Task: estimate the rev-vdW-DF2 result for OH on CO-precovered Rh(211) (9.4 CO/nm²) (simulation cell of 1.07 nm² in the surface plane).
Answer: shortest O–Rh bond length between adsorbate and surface 2.04 Å and O–H bond length in the adsorbate 0.98 Å

Task: estimate the r2SCAN molecular dynamics result for one impact of a neutral 35 eV Ar atom on (2×1)-reconstructed silicon (100) surface with one bromine atom bonded to each dimer atom (normal incidence, aimed 0.1 Å from the highest atom (Br), path passing 0.10 Å from Br 2.1 Å above the top and 0.70 Å from Si at the top, slab at 0 K, depth below the host's highest atom (negative above)) (remark: one trajectory, not a mean).
Answer: increase in potential energy at t = 1 fs -0.01 eV, increase in potential energy at t = 6 fs 0.03 eV, increase in potential energy at t = 11 fs 0.69 eV, increase in potential energy at t = 16.2 fs 5.55 eV, increase in potential energy at t = 23.7 fs 24.53 eV and increase in potential energy at t = 26.3 fs 17.21 eV

Task: estimate the r2SCAN on r2SCAN+rVV10 geometries result for intact adsorbed SiH2(NMe2)2 on bare (110)-oriented molybdenum surface (0.89 nm⁻² coverage).
Answer: work function after adsorption 3.69 eV

Task: estimate the r2SCAN-D4/SMD//B3LYP-D4 result for the hydrolytic cleavage of Si-O in Si(OH)<sub>2</sub>F-OH facilitated by H<sub>3</sub>PO<sub>4</sub>, in water (plus 3 explicit H2O, etchant conc. 1 M, proceeding associatively) (remark: this method missed its lab check).
Answer: Gibbs free energy barrier at 25 °C (largest rise from the reactants or any preceding minimum) 45.0 kJ mol⁻¹ and lg(k/s⁻¹) per bond from Eyring theory at 25 °C and c(etchant) = 1 mol/L 4.9

Task: estimate the HSE06 ΔSCF on r2SCAN geometries result for Li on Zn's site next to a vacancy of Zn in zinc-blende ZnSe in F-43m (charge -1, atom: Zn with 3 Se at 2.37 to 2.40 Å, 4.4 Å from the defect) (remark: such values missed their lab check, which had only other elements).
Answer: Zn 2p core-level binding energy shift from the defect-free crystal 0.41 eV

Task: estimate the binary-encounter-Bethe (BEB) theory on G0W0 levels//ωB97X-D3(BJ) result for gaseous MgI(OH) (name: hydroxoiodomagnesium) (remark: not checked against measurements).
Answer: ionization rate constant K<sub>iz</sub> for Maxwellian electrons at T<sub>e</sub> = 2 eV 5.2e-16 m³/s, ionization rate constant K<sub>iz</sub> for Maxwellian electrons at T<sub>e</sub> = 3 eV 3.8e-15 m³/s, ionization rate constant K<sub>iz</sub> for Maxwellian electrons at T<sub>e</sub> = 5 eV 2.1e-14 m³/s and ionization rate constant K<sub>iz</sub> for Maxwellian electrons at T<sub>e</sub> = 10 eV 9.2e-14 m³/s

Task: estimate the r2SCAN+rVV10 result for a regular silicon–nitrogen bond near the interface of nitrided SiO<sub>2</sub> on silicon(001) (1.5 Å into the amorphous SiO2 from interface 1, total charge 0, reaction: Si-N + NH3 → Si-NH2 + H-N) (remark: one path at one site in one model; the bonds that change differ from those named; not checked against measurements).
Answer: ΔE‡ (forward) 0.73 eV, backward barrier 0.24 eV and total-energy change from initial to final state 0.49 eV

Q: What does r2SCAN+rVV10 give for the removal of one surface atom as Ru(g) on I adsorbed on clean Ru(10-10), coverage 6.5 nm⁻² (lateral cell area of 0.92 nm²) (remark: not checked against measurements; an upper bound; its electronic state is in doubt; r2SCAN+rVV10's magnetism here may be an artefact)?
A: The energy required for removal at the least strongly held site found, any ligands being taken from the surface is 7.56 eV.

Q: What does PBEsol ΔSCF on r2SCAN+rVV10 geometries give for a Si atom (in C4H13N2Si; bonded to H and 2 N, and to N of the surface) of the adsorbed product of the step N-SiH2(NHtBu)* + NH2 → N-SiH(NH2)(NHtBu)* + H (earlier: SiH2(NHtBu)2 binds at N-H and loses NHtBu as tBuNH2) on β-Si<sub>3</sub>N<sub>4</sub> (0001) facet functionalized with NH<sub>2</sub> at 6.0/nm² and NH at 6.0/nm² (0.67 nm⁻² coverage) (remark: not checked against measurements; the product may have lower forms)?
A: The core-level Si 2p3/2 binding-energy shift (relative to Si bonded to 2 H and 2 N in gaseous SiH2(NHtBu)2) is -1.20 eV.

Task: estimate the PBEsol on HSE06 geometries result for tantalum substituting for zirconium complexed with chlorine substituting for oxygen in monoclinic ZrO<sub>2</sub> (charge -1, spin 1/2, on the O site with 3 Zr at a mean 2.09 Å, about C1 symmetry, nucleus: Cl with 1 Ta at 2.39 Å, 2 Zr at 2.45 to 2.60 Å and 3 O at 2.62 to 2.73 Å, part of the defect, 2.39 Å from the atom with the most spin) (remark: this charge is never the stable one; the isotropic part lacks core polarization; in a test radical the isotropic part was over 25% off the all-electron value).
Answer: a<sub>iso</sub>(³⁵Cl) 1.78 MHz and anisotropic ³⁵Cl hyperfine parameter b (A∥ = a + 2b) -0.68 MHz

Task: estimate the dielectric-dependent range-separated hybrid r2SCAN result for Ni_ad on free-standing puckered single-layer SnSe (remark: the same atoms are lower as another defect; an unsure charge correction; such values missed their lab check).
Answer: trap level E<sub>t</sub> − E<sub>v</sub> (+/2+) 0.35 eV, trap depth E<sub>c</sub> − E<sub>t</sub> (+/2+) 1.84 eV and charge-state transition energy E(+2/+1) on the absolute vacuum scale -4.73 eV

Task: estimate the r2SCAN+rVV10 result for nitrogen substituting for selenium in ordered GeSe<sub>0.25</sub>S<sub>0.75</sub> in P-1 (ordered alloy).
Answer: number of unpaired electrons (q = 0) 1 and number of unpaired electrons (q = -1) 0.0

Task: estimate the transition-state theory on RPBE//r2SCAN+rVV10 result for the reaction O-H* + AlMe3 → O-AlMe2* + CH4 (first ligand exchange) on TiN(111) where the next N layer is entirely O, one in three of which bears H (0.93 nm² slab cell) (remark: r2SCAN+rVV10 missed its lab check on barriers).
Answer: log10 k<sub>ads</sub>→TS (k in s⁻¹) at 100 °C 11.4 and log10 k<sub>ads</sub>→TS (k in s⁻¹) at 200 °C 11.8

Q: What does DFT (PBEsol) give for the band of the bend of OH bonded to Si (mixed with the Si-O stretch of OH bonded to Si; motion of the slab's own bonds; the 3rd highest in wavenumber of 3 such; one mode per cell) at the reacting site after the step O-H* + SiH3(NiPr2) → O-SiH3* + HNiPr2 on a-SiO<sub>2</sub> (4.1 OH/nm²) (lateral cell size 1.5 nm²) (remark: not checked against measurements; one small patch, and a learned potential made the glass; the product may have lower forms; rough, from few k-points)?
A: The absolute IR intensity A per cell (E ∥ surface, both directions summed) is 360 km/mol.

Task: estimate the ωB97M-V/SMD//B3LYP-D4 result for the aqueous cleavage of the Si-O bond of Si(OH)2-O in the ring Si(OH)2O(SiH2O)3 (a cluster model of SiO2) by HF2⁻ with NH4⁺ (extra explicit H2O: 3, etchant: 1 mol/L, preassociated, mechanism: associative) (remark: this method missed its lab check).
Answer: contribution of the gas-phase electronic energy to Δ‡G at T = 25 °C -40.2 kJ mol⁻¹, continuum solvation contribution to ΔG‡ at 25 °C 5.1 kJ mol⁻¹, ZPE part of the Gibbs barrier (25 °C) 15.7 kJ mol⁻¹, thermal enthalpy contribution to ΔG‡ at 25 °C -3.9 kJ mol⁻¹ and ΔG‡ − ΔH‡ at 25 °C (entropic term, −TΔS‡) 66.6 kJ mol⁻¹

Task: estimate the DD-PBE0 on HSE06 geometries result for magnesium substituting for aluminum complexed with carbon substituting for aluminum in alpha-Al<sub>2</sub>O<sub>3</sub> (charge -1, spin 1/2, about C1 symmetry, nucleus: Al with 6 O at 1.82 to 2.12 Å, 3.18 Å from the atom with the most spin) (remark: the isotropic part lacks core polarization).
Answer: a<sub>iso</sub>(²⁷Al) 19.7 MHz and ²⁷Al anisotropic hyperfine constant b (A∥ = a + 2b) 1.86 MHz

Task: estimate the r2SCAN+rVV10 result for the band of the La-O stretch of OH bonded to two La and Mo (mixed with the antisymmetric La-O stretch of O bonded to three La and Mo; one mode per cell) at the reacting site after the step O-H* + MoO2Cl2 → O-MoO2Cl* + HCl on hydroxylated hexagonal La2O3(0001), with 10.0 OH per nm² (1.2 nm² cell) (remark: not checked against measurements; one of several forms of this termination; the product may have lower forms).
Answer: I<sub>IR</sub> per cell (E ⊥ surface) 11 km/mol

Task: estimate the hybrid DFT (HSE06) result for a tin-vacancy complex in diamond (C) (lowest-energy configuration for each charge state).
Answer: formation energy relative to the unstrained crystal at -1.5% hydrostatic volume strain, charge -1, Fermi energy at the valence band edge 477 meV, formation energy relative to the unstrained crystal at +1.5% hydrostatic volume strain, charge -1, Fermi energy at the valence band edge -469 meV, E<sub>f</sub>(ε) − E<sub>f</sub>(0) for charge state q = -1 with E<sub>F</sub> at the VBM, biaxial strain ε = -2% in the (001) plane, most favorable orientation 888 meV, E<sub>f</sub>(ε) − E<sub>f</sub>(0) for charge state q = -1 with E<sub>F</sub> at the VBM, biaxial strain ε = +2% in the (001) plane, most favorable orientation -1418 meV, formation enthalpy change of the defect in charge state -1 with uniaxial loading along [110] to -1% strain, preferred orientation, Fermi energy at the valence-band edge 62 meV and formation enthalpy change of the defect in charge state -1 with uniaxial loading along [110] to +1% strain, preferred orientation, Fermi energy at the valence-band edge -521 meV

Task: estimate the ωB97X-D3(BJ) result for the gas-phase addition Mo((CH3)3CN)2Cl2 + BCl3 → Mo(BCl2NC(CH3)3)((CH3)3CN)Cl3.
Answer: r_B–Cl (broken bond, product geometry) 3.83 Å, Mayer bond order of the broken B-Cl bond in the product 0.00, newly formed Mo–Cl bond distance in the product 2.36 Å, Mayer bond order between the newly bonded Mo and Cl atoms in the product 1.09, newly formed B–N bond distance in the product 1.44 Å and Mayer bond order between the newly bonded B and N atoms in the product 1.08

Q: What does r2SCAN+rVV10 give for polar orthorhombic Hf<sub>0.5</sub>Zr<sub>0.5</sub>O<sub>2</sub> (space group Pca2_1) with 6.25% of the cations replaced by Sc and 6.25% by P (fully relaxed, single Hf<sub>14</sub>Zr<sub>14</sub>Sc<sub>2</sub>P<sub>2</sub>O<sub>64</sub> SQS)?
A: The ε<sub>r</sub>^S (static, mean) is 24.4, the static dielectric constant along the long a axis at fixed strain is 22.7, the static dielectric tensor component ε<sub>22</sub> at constant strain is 24.3 and the clamped static relative permittivity along the polar axis c is 26.0.

Task: estimate the rev-vdW-DF2 + harmonic transition-state theory result for inward migration of atomic nitrogen at the (111) surface of platinum (10.6 N/nm² (5/cell), weakest-bound adatom, surface → subsurface (≤ 2.15 Å deep), most stable site of each, rest on the surface) (remark: not checked against measurements; metastable, as a structure with two adatoms bonded lies lower).
Answer: log₁₀(k/s⁻¹) at 200 °C -3.6, log₁₀(k/s⁻¹) at 300 °C -0.7 and log₁₀(k/s⁻¹) at 400 °C 1.3

Task: estimate the rev-vdW-DF2 result for outward diffusion of B at the Ni-terminated δ-Ni2Si(100) surface (axes b < a < c, 1.9 B atoms/nm², from its most stable site up to 2.15 Å deep to that on the surface) (remark: not checked against measurements).
Answer: effective barrier for the overall process, ZPE not included 1.23 eV, ZPE correction to the activation energy 0.01 eV and pre-exponential factor k<sub>0</sub> of the rate coefficient at 300 °C 4.6e+12 s⁻¹

Q: What does harmonic transition-state theory on RPBE//rev-vdW-DF2 give for the reaction HCOOH* → COOH* + H* on Co(0001) (remark: the barrier may be far too high, as the path may not begin at the reactant's lowest pose; the saddle is mainly another motion than the bond's breaking)?
A: The log10 of the forward rate constant in s⁻¹ at 200 °C is 4.8, the log10 of the forward rate constant in s⁻¹ at 300 °C is 6.0, the log10 of the forward rate constant in s⁻¹ at 400 °C is 6.8, the log10(k<sub>rev</sub>/s⁻¹) at 300 °C, per site at unit coverages is 4.7 and the log10 of the reaction probability per gas-surface collision at 300 °C is -10.3.

Task: estimate the DFT (r2SCAN) result for an O atom (bonded to 1 In, 1 Ga and 2 Zn; 2.51 Å from the defect) at interstitial H (charge -1; as H on metal; nearest metals Zn at 1.7 Å, In at 2.0 Å, Ga at 3.0 Å, In at 3.3 Å and Zn at 3.4 Å) in amorphous indium gallium zinc oxide with an atomic ratio of In:Ga:Zn = 3:2:1 (remark: not checked against measurements; a learned potential made the glass; usually not the lowest form at this charge; includes a lasting rearrangement of the glass; without the cell's charged background, about 0.2 eV higher per unit of positive charge; with the core hole its sign may differ).
Answer: O 1s binding energy shift in the initial-state approximation, relative to the O mean in the pristine film -0.01 eV and initial-state contribution to the O 1s binding energy shift, referenced to the same atom with no defect present -0.35 eV

Task: estimate the HISS result for C on O's site with added H near the interface of amorphous SiO2 on amorphous InGaZnO4 (1.7 Å into the amorphous InGaZnO4 from interface 1) (remark: one site in one model; a metastable level in HSE06; the passivant doesn't stay bonded at the defect; its depth differs with its charge; the same calculation in HSE06 missed its lab check).
Answer: thermodynamic transition level ε(0/-1) relative to the valence band maximum of amorphous InGaZnO<sub>4</sub> 2.62 eV

Q: What does DFT (r2SCAN) give for phosphorus substituting for silicon complexed with boron substituting for germanium in zinc blende Si<sub>0.5</sub>Ge<sub>0.5</sub> in F-43m (an ordered alloy, charge 0, C3v symmetry, local vibrational mode: the highest of 5, 2-fold degenerate)?
A: The fractional contribution of the defect's boron atom to the kinetic energy of the mode is 0.81, the maximum kinetic energy distribution (KED) fraction among the 3 silicon atoms 2.12 Å from the defect's boron is 0.06, the 2nd highest kinetic energy distribution (KED) fraction among the 3 silicon atoms 2.12 Å from the defect's boron is 0.06 and the 3rd highest kinetic energy distribution (KED) fraction among the 3 silicon atoms 2.12 Å from the defect's boron is 0.06.

Task: estimate the ωB97M-V/SMD//B3LYP-D4 result for the second transition state for In–P bond cleavage in In(OH)<sub>2</sub>(H<sub>2</sub>O)-PH<sub>2</sub> (InP cluster model) by HBr in aqueous solution (3 further explicit waters, etchant at 1 mol/L, its parts already together, a path on which the metal first binds the new group; at this point: 3 H transfers).
Answer: In–P(leaving group) Wiberg bond index 0.72, IAO charge on the central In atom 1.24 e and IAO charge on the leaving P -0.02 e

Task: estimate the PBEsol on HSE06 geometries result for tungsten substituting for aluminum in 2H-AlN (charge -1, spin 2, about Cs symmetry, nucleus: Al with 4 N at 1.85 to 1.91 Å, 3.07 Å from the atom with the most spin) (remark: sensitive to the k-mesh).
Answer: net unpaired spin inside the atomic Voronoi polyhedron 0.017 electrons

Task: estimate the LAK on r2SCAN geometries result for an O atom (bonded to 4 Zn; 3.88 Å from the defect) at an O vacancy (charge +2; the missing O was bonded to 4 Zn; nearest metals Zn at 2.3 Å, Zn at 2.4 Å, Zn at 2.6 Å, Zn at 3.3 Å and Zn at 3.4 Å) in amorphous Ga-Zn oxide (Ga:Zn = 1:5) (remark: such values missed their lab check; a learned potential made the glass).
Answer: ¹⁷O NMR quadrupolar coupling parameter C_Q -2.88 MHz

Task: estimate the r2SCAN+rVV10 result for the V_S + 2F defect close to the a-HfO<sub>2</sub>/1L-WS<sub>2</sub> interface (at a depth of 1.5 Å in single-layer WS<sub>2</sub> from interface 1) (remark: one site in one model; includes a wider rearrangement of the stack; not checked against measurements).
Answer: binding energy against dissociation into 2 free F atoms (positive = bound), with charge 0 conserved 7.96 eV, binding energy against dissociation into 2 free F atoms (positive = bound), with charge -1 conserved 8.04 eV, binding energy against dissociation into 2 free F atoms (positive = bound), with charge -2 conserved 8.27 eV, binding energy (positive if bound) relative to 2 free F atoms (Fermi level at the VBM of monolayer WS2) 7.96 eV, binding energy (positive if bound) relative to 2 free F atoms (Fermi level at mid-gap of monolayer WS2) 7.96 eV and binding energy (positive if bound) relative to 2 free F atoms (Fermi level at the CBM of monolayer WS2) 8.06 eV

Task: estimate the PBE0-D3(BJ)/SMD//B3LYP-D4 result for the aqueous oxidation of the Si-H bond of Si-H on the dimer of a nine-atom cage cut from Si(100) and capped with H (a cluster model of silicon) by H2O2 with F⁻ (3 extra waters included explicitly, relative to the preassociated etchant at 1 M, multistep oxidation path) (remark: this method missed its lab check).
Answer: ΔG of the reactant complex vs. separated reactants (25 °C) 23.6 kJ mol⁻¹, free energy of TS1 with respect to the isolated reactants at 25 °C (Si–O formation with 2 H transfers) 82.0 kJ mol⁻¹, free energy ΔG of the reaction intermediate referenced to infinitely separated reactants (adduct, 25 °C) 72.0 kJ mol⁻¹, ΔG‡ of TS2 for H transfer with O–H formation, Si–H cleavage and O–O cleavage at 25 °C, measured from the separated reactants 113.1 kJ mol⁻¹ and relative free energy of the product complex (PC) at 25 °C, with the sum of the isolated reactants set to zero -380.5 kJ mol⁻¹

Q: What does PBE0-D3(BJ)//ωB97X-D3(BJ) give for the product complex of the gas-phase ligand exchange GaH(C2H5)2 + AlH3 → GaH2(C2H5) + AlH2(C2H5) (singlet) (remark: not checked against measurements)?
A: The 298 K enthalpy referenced to the isolated reactants is -146.3 kJ mol⁻¹.